Computed values

PET-OMat-S (machine-learned potential) run on Ni₅AgSn₂ [Amm2, orthorhombic] finished: bulk modulus = 147 GPa